Calculated properties

We ran GGA-PBEsol on the (001) LaIrAl$_2$ surface in Cmcm (14.6 Å slab) and found that its surface formation energy is 1.48 J m-2.
When RhPdBi$_4$ in P4/mmm is calculated with PET-MAD-S 1.6 (machine-learned potential), the cell volume per atom is 26.1 Å³ per atom.
When Ni$_{Fe}$ in Fe$_2$TlS$_2$ in I4/mmm (1-in-10 replacement) is calculated with MS0 (remark: doubtful: it includes the strain energy of another functional's geometry), the substitution energy E$_{sub}$ is 0.04 eV.
When the (110) Ca$_2$MgPAs surface in Cmc2$_1$ (12.2 Å slab) is calculated with r²SCAN+rVV10, the E$_{vac}$ − E$_{CBM}$ is 2.09 eV.
We ran HSEsol on the (100) surface of AgCu2Al in Pmmn (6.4 Å film) and found that its vacuum work function is 4.78 eV.
We ran HISS on TiWB$_2$ in Pmc2$_1$ and found that its calculated VBM–CBM gap is 0.00 eV.
When a neutral S vacancy (next to 1 Nb and 2 Sn) in NbMoSn2S8 in Pmm2 (24-atom cell) is calculated with r²SCAN+rVV10, the near-Fermi-level density of states (DOS, window half-width ≈ 0.4 eV) is 0.242 states/eV per atom.
We ran GGA-PBEsol on Sc$_4$Rh$_8$Zn$_2$InGe in C2/m and found that its polycrystalline P-wave velocity is 5.529 km/s, its v$_t$ (polycrystal) is 2.916 km/s and its Debye temperature (elastic) is 394.6 K.